Calculated properties

With rev-vdW-DF2, we obtain for alpha-selenium(I) bromide (at 6 GPa) a CBM effective mass of 0.40 mₑ.

With r²SCAN+SOC, we obtain for Zr3HfO8 (P4/mmm) (at 4.5 GPa) a CBM effective mass of 0.89 mₑ.

Calculations on Al<sub>3</sub>Ga<sub>4</sub>P<sub>7</sub> (#160) with GGA-PBEsol yield a CBM effective mass of 0.36 mₑ.

With rev-vdW-DF2, we obtain for SnGeS<sub>2</sub> (#129) (remark: doubtful: the gap is so narrow that the bands may be inverted) a CBM effective mass of 0.31 mₑ.

Calculations on AlB<sub>4</sub>N<sub>5</sub> (#160) ((10-10)-plane biaxial strain: -2%) with GGA-PBE yield a CBM effective mass of 0.49 mₑ.

With vdW-DF-C09, we obtain for Ga<sub>5</sub>P<sub>2</sub>As<sub>3</sub> (#119) (under uniaxial strain of -0.5% in the [100] direction) a CBM effective mass of 0.04 mₑ.

Calculations on Ba3ZrSn2O9 (P4/mmm) (+1.2% biaxial strain in the (001) plane) with GGA-PBE yield a CBM effective mass of 0.23 mₑ.

With GGA-PBE, we obtain for ZnMg<sub>7</sub>O<sub>8</sub> (#10) (at 1.5 GPa) a CBM effective mass of 0.34 mₑ.